First-principles data

compound & space group & system & functional & remark & result \\
\hline
Ru in place of one Rh atom 5.2 Å below the Rh(110) surface & - & - & rev-vdW-DF2 & - & height h of Ru above the top atoms of the bare surface -5.23 Å; Ru displacement from the ideal lattice site 0.00 Å; Ru–Rh nearest-neighbour distance 2.62 Å; q_Bader(Ru) 0.23 e; largest atomic displacement in the host lattice 0.02 Å \\
the reaction W(OH)Cl4* → WCl4* + OH* on W(110) & - & - & rev-vdW-DF2 & this method puts whole depositions too far uphill & reaction energy for separately adsorbed reactants and products -0.52 eV \\
a-InGaZnO₄ at a low density of 4.75 g/cm³ & - & O vacancy (charge +1; the missing O was bonded to 1 In and 2 Ga; nearest metals Ga at 1.9 Å, In at 2.2 Å, Ga at 2.6 Å, Zn at 3.2 Å and Zn at 3.3 Å) & LAK on r²SCAN geometries & not checked against measurements; a learned potential made the glass; this form is never the stable one in HSE06 & standard deviation σ of the entire In, Ga and H hyperfine pattern in ESR 104.9 mT; overall ESR hyperfine broadening from In, Ga and H nuclei (standard deviation σ, single dominant nucleus excluded) 50.7 mT; spin-density participation ratio normalised to a cell of about 170 atoms 0.056 \\
tetragonal (P42/nmc) HfO2 & - & clamped to the polar phase's (111) plane at -3% biaxial strain, in its own lowest orientation & GGA-PBEsol & not checked against measurements; the tetragonal cell is distorted, and is tetragonal only on average & theoretical band gap 4.85 eV \\
rhombohedral BaTiO3 & R3m & interstitial H, with the pure elements as reservoirs & HSE & a lower state may be missing; not checked against measurements & defect formation energy E^f for a mid-gap Fermi level -0.24 eV; favored charge state for the Fermi level at the gap center 1 e; charge-state +1 formation energy (E_F at the VB maximum) -2.39 eV; charge-state 0 formation energy (E_F at the VB maximum) 1.15 eV \\
Pt adatom on Ag(111) & - & - & r²SCAN+rVV10 & this method missed its lab check on barriers & E_d (hopping, easiest direction) 0.052 eV \\
Si3N4 & - & recoiling N atom, β-Si3N4 structure, off the threefold axes, bonded to 3 Si, 182-atom cell at 0 K, kicked along [-0.03 -0.1 0.13 1], 60° from pointing at a bonded neighbour, on a line that passes 0.3 Å from the Si atom 3.4 Å ahead, one trajectory after a recoil of 56.3 eV & r²SCAN molecular dynamics & - & displacement of the primary knock-on atom from its lattice site at 26.09 fs 2.10 Å; displacement of the primary knock-on atom from its lattice site at 38.86 fs 2.58 Å; displacement of the primary knock-on atom from its lattice site at 58.11 fs 3.16 Å; displacement of the primary knock-on atom from its lattice site at 88.94 fs 3.27 Å; displacement of the primary knock-on atom from its lattice site at 130.76 fs 3.02 Å; displacement of the primary knock-on atom from its lattice site at 195.1 fs 3.24 Å \\
La₂Al₃Ge₄ & Cmce & r2SCAN structure, axes a < c < b & r²SCAN + spin-orbit coupling & - & (ρ₀λ)_a, constant mean free path 17.6 ×10⁻¹⁶ Ω m²; b-axis ρ₀λ figure of merit in the constant-mean-free-path approximation 50.7 ×10⁻¹⁶ Ω m²; ρλ along the c axis at constant λ 34.1 ×10⁻¹⁶ Ω m²; resistivity-mean free path product ρλ in the constant-λ approximation (from the orientationally averaged conductivity) 28.4 ×10⁻¹⁶ Ω m² \\
elementary step CH₃CHO* + * → CH₃CO* + H* on Ir(211) & - & - & rev-vdW-DF2 & - & transition-state C–H bond length for the bond being broken 1.18 Å; abs(ν_imag) at the TS, rigid slab 143 cm⁻¹; net adsorbate charge at the transition state from Bader analysis -0.29 e; zero-point vibrational energy correction to the forward reaction barrier -0.06 eV \\
TS2 (In(OH)₂(H₂O)-NHIn(OH)₂(H₂O) + HCl, In–N cleavage, InN cluster model, aq.) & - & 3 further explicit waters, etchant at 1 mol/L, its parts already together, a path on which the metal first binds the new group; at this point: In-N breaks & B3LYP-D4/C-PCM & - & d(In–N) for the bond to the leaving group 3.247 Å; modulus of the imaginary frequency ω_i 103 cm⁻¹ \\
rock-salt tin arsenide & Fm3̄m & r2SCAN structure & HSE & - & Fermi velocity averaged over the Fermi surface 16.4 ×10⁵ m/s \\
gaseous SnCl4(thf) & - & name: tetrachloro(tetrahydrofuran)tin & r²SCAN-D4//ωB97X-D3(BJ) & not checked against measurements & vertical ionisation energy (VIE) 9.81 eV; first adiabatic ionization energy (cation fragmented but still loosely held together) 9.10 eV; vertical EA 0.96 eV; adiabatic electron affinity EA_ad (anion fragments into a weakly bound complex) 2.32 eV; VDE (anion optimizes to a loose complex of fragments) 3.84 eV \\
a free-standing (010) film of 12 cation layers cut from polar orthorhombic (Pca21) Hf0.5Zr0.5O2 & - & polar axis c, Hf and Zr in alternate planes, bare & r²SCAN+rVV10 & this method missed its lab check & relative change in interlayer spacing from the bulk value for cation layers 1 and 2 (layer 1 at the surface, mean of the two faces) -3.4 %; relative change in interlayer spacing from the bulk value for cation layers 2 and 3 (layer 1 at the surface, mean of the two faces) 0.2 %; relative change in interlayer spacing from the bulk value for cation layers 3 and 4 (layer 1 at the surface, mean of the two faces) -0.4 %; relative change in interlayer spacing from the bulk value for cation layers 4 and 5 (layer 1 at the surface, mean of the two faces) 0.0 %; relative change in interlayer spacing from the bulk value for cation layers 5 and 6 (layer 1 at the surface, mean of the two faces) -0.1 %; relative change in interlayer spacing from the bulk value for cation layers 6 and 7 (layer 1 at the surface, mean of the two faces) 0.0 % \\
reaction Ti(CH3CH(CH3)O)2* → Ti(CH3CH(CH3)O)(CH3C(CH3)O)* + H* on Al-terminated γ-TiAl(110) & - & - & RPBE//rev-vdW-DF2 & may include the slab's own magnetism; the barrier may be too low, as DFT didn't follow the whole path & activation energy from the adsorbed reactant 1.06 eV \\
In-Ga-O in the amorphous phase (In:Ga at. ratio 1:2) & - & Ga atom (bonded to 4 O; to 5 O without the defect; 2.49 Å from the defect) at an O vacancy holding two H (charge +2; as one H on metal and a hydroxyl; the missing O was bonded to 1 In and 2 Ga; nearest metals Ga at 1.8 Å, In at 2.1 Å, Ga at 2.2 Å, In at 3.3 Å and Ga at 3.6 Å) & r²SCAN & not checked against measurements; a learned potential made the glass; the structure isn't a minimum in HSE06; without the cell's charged background, about 0.2 eV higher per unit of positive charge; with the core hole its sign may differ & Ga 1s binding energy shift in the initial-state approximation, relative to the Ga mean in the pristine film -0.06 eV; defect-induced initial-state shift in the Ga 1s binding energy of the same atom 0.16 eV \\
gas-phase formation of AlHCl₂ and SiCl(CH₃)₃ from AlCl₃ and SiH(CH₃)₃ via ligand exchange & - & - & transition-state theory with Eckart tunneling on PBE0-D3(BJ)//ωB97X-D3(BJ) & not checked against measurements & log10 k at 100 °C (high-pressure limit, k in cm³ molecule⁻¹ s⁻¹) -18.8; log10 k at 200 °C (high-pressure limit, k in cm³ molecule⁻¹ s⁻¹) -17.9; log10 k at 300 °C (high-pressure limit, k in cm³ molecule⁻¹ s⁻¹) -17.3; log10 k at 400 °C (high-pressure limit, k in cm³ molecule⁻¹ s⁻¹) -16.8 \\
adsorbate-free Cu(111) surface & - & ordered monolayer of the thiol C7H8S (R-SH → RS* + ½ H2, R = benzyl), 3.64 molecules per nm², 1 per cell & rev-vdW-DF2 & this kind of calculation missed its lab check; without the metal adatoms that real thiolates bind; such tilts were far too large & chain tilt with respect to the substrate normal 51 ° \\
the reaction MoCl5* → MoCl4* + Cl* on Mo(110) precovered with 5.3 Cl per nm² & - & 1.12 nm² cell & rev-vdW-DF2 & this method puts whole depositions too far uphill; the layer rearranges into a higher form than its reference, and a lower one may exist; it may split as it lands & reaction energy for separately adsorbed reactants and products -1.01 eV \\
complex between the products WF₅ and SiF(OSiH₃)₃ of the gas-phase reaction of WF₆ with Si(OSiH₃)₃ & - & doublet; second reactant: a molecular model of an E′ centre, which is a threefold Si with an unpaired electron; surface modeled: silica & ωB97X-V & - & additional inter-reactant W–O bond distance 2.20 Å; bond order (Mayer) of the additional W···O bonding interaction between the reactants 0.36; Hirshfeld partial charge summed over the first reactant's atoms -0.30 e; total spin population on the atoms of the first reactant 0.97 \\
Al2Ti & Cmmm & Ti vacancy, with the a axis shorter than b & r²SCAN + transition-state theory with r²SCAN vibrations & this method missed its lab check on diffusion in compounds; uses lower magnetic states in which it wasn't relaxed & lg D of the migrating defect in the [010] direction (b axis), D in cm² s⁻¹, 300 °C -22.7 \\
m-phase HfO₂(010) film between TiN(001) contacts & - & N on O's site (4.3 Å into the monoclinic HfO2(010) from the electrode's outer plane; nearest its centre are N at 0.0 Å, Hf at 2.1 Å and Hf at 2.2 Å) in a stack & PBEsol on r²SCAN geometries & atoms' shifts narrowly missed their lab check; one small model of the interface; the stack has a lower, rebuilt form; includes a wider rearrangement of the stack & initial-state contribution to the defect-induced O 1s binding-energy shift ΔE_B of an individual atom 2.7 Å from the defect center (algebraically higher of 2 distinct shifts at that distance) 0.25 eV; change in O 1s binding energy on introducing the defect (initial-state model, 2-atom average at 2.8 Å from the defect centre) -0.12 eV; initial-state O 1s binding energy shift due to the defect, for a single atom 3.1 Å from the defect centre 0.55 eV; initial-state O 1s binding energy shift due to the defect, for a single atom 3.4 Å from the defect centre -0.20 eV; initial-state O 1s binding energy shift due to the defect, for a single atom 3.6 Å from the defect centre 0.09 eV; initial-state Hf 4f binding energy shift due to the defect, for a single atom 3.7 Å from the defect centre 0.04 eV \\
bare monoclinic ZrO2(-111) & - & C atom (in C2H6N; bonded to 3 H and N; C-N 1.43 Å) of reacted Zr(NMe2)4 (split into C6H18N3Zr (on O and Zr) and C2H6N (on Zr)), coverage 0.75 per nm² & HSE06 ΔSCF on r²SCAN+rVV10 geometries & not checked against measurements; other products may be lower & C 1s CLS (reference: C coordinated to 3 H and 1 N in a free Zr(NMe2)4 molecule) -0.61 eV \\
Pd–Cs pair (neutral atoms, isolated) & - & lowest electronic state found, relative to the separate atoms & scalar-relativistic CCSD(T) & not checked against measurements & E_int at R = 2 Å 1.037 eV; E_int at R = 2.2 Å -0.711 eV; E_int at R = 2.4 Å -1.257 eV \\
amorphous SiO₂ film surface with an areal OH density of 4.1/nm² & - & tetrakis(dimethylamido)hafnium adsorbed on a full inhibitor layer of butylphosphonic acid (bound by BuPO3H2 + OH* → PC4H10O3* + H2O; 3.4 per nm²), 1.45 nm² cell & transition-state theory on ωB97M-V//r²SCAN+rVV10 & not checked against measurements; one patch of a glass that a learned potential made; the slab has a lower form; with estimated vibrations & lg(k_des/s⁻¹), molecular desorption, T = 150 °C 11.1; lg(k_des/s⁻¹), molecular desorption, T = 250 °C 12.6 \\
amorphous AlOF & - & reaction Al* + 3 F* → Al vacancy + AlF3(g) at a top Al atom (originally bonded to 4 F and 2 O), in a rebuilt form of the surface, 1.39 nm² cell & RPBE//r²SCAN+rVV10 & not checked against measurements; one site of one small amorphous model & energy required for desorption of the etch product 3.04 eV \\
SrTiO₃ (perovskite, 4 f.u. cell, 1 Hf in place of Ti) & - & stress-free & LDA & not checked against measurements & total energy minus the combined energy of 0.75 SrTiO₃ and 0.25 SrHfO₃, each in the perovskite structure 59.2 meV per formula unit \\
D022 VNi₃ & - & - & r²SCAN & not checked against measurements & (ρ₀λ)_a, constant mean free path 12.4 ×10⁻¹⁶ Ω m²; ρλ along the c axis at constant λ 11.4 ×10⁻¹⁶ Ω m²; direction-averaged ρ₀λ product (constant mean free path approximation) 12.0 ×10⁻¹⁶ Ω m² \\
polar orthorhombic (Pca21) ZrO2 with Sc on 6.25% of the cation sites and compensating vacancies on 1.56% of the O sites & - & (001) film at -2% biaxial strain, one quasi-random Zr30Sc2O63 cell, uniform polarization reversal with the polar and spacer layers swapping roles & LDA & the same calculation in r2SCAN+rVV10 missed its lab check; real films switch at far lower fields & intrinsic coercive field for forward switching, from the steepest slope of the energy path 11.3 MV/cm; intrinsic coercive field for backward switching, from the steepest slope of the energy path 9.5 MV/cm \\
isolated Pt atom on substrate-free 1H-WSe₂ single layer with a same-side Se vacancy pair on nearest-neighbour sites of the upper face & - & - & HSE06+rVV10 on r²SCAN+rVV10 geometries & not checked against measurements; the path crosses beside the opening & out-of-plane diffusion barrier across the sheet from the top side, from the landing site 4.63 eV; ΔE‡ for upward passage through the sheet, relative to the landing site on the lower face 1.33 eV \\
sulfur replacing molybdenum at a (112)[11̄0] symmetrical tilt boundary in C11b MoSi₂ & - & 1.22 solute atoms per nm² & r²SCAN & - & shortest S-Si contact 2.34 Å; shortest S-Mo contact 2.57 Å; expansion normal to the boundary relative to the clean boundary 0.07 Å \\
gas-phase reaction Ru(Me-amd)2(CO)2 + H2 → RuH(Me-amd)(CO)2 + HMe-amd & - & Me-amd: N,N'-dimethylacetamidinato & ωB97M-V//PBE0-D3(BJ) & not checked against measurements; oxidative addition wasn't searched & one-step barrier height in enthalpy at 298 K with respect to the free reactants 94.9 kJ/mol; one-step Gibbs activation energy at 298 K and 1 bar with respect to the free reactants 131 kJ/mol; one-step Gibbs activation energy at 500 K and 1 bar with respect to the free reactants 154 kJ/mol; one-step Gibbs activation energy at 700 K and 1 bar with respect to the free reactants 177 kJ/mol \\
bare bixbyite In2O3(111) & - & N atom (in C2H6N; bonded to 2 C, and to 2 In of the surface) of the adsorbed product of the step SiMe3(NMe2) → SiMe3* + NMe2*, coverage 0.56 per nm² & HSE06 ΔSCF on r²SCAN+rVV10 geometries & not checked against measurements; the product may have lower forms & N 1s core-level shift (CLS) from the N site with 2 C and one Si as nearest neighbors in an isolated DMATMS molecule -0.83 eV \\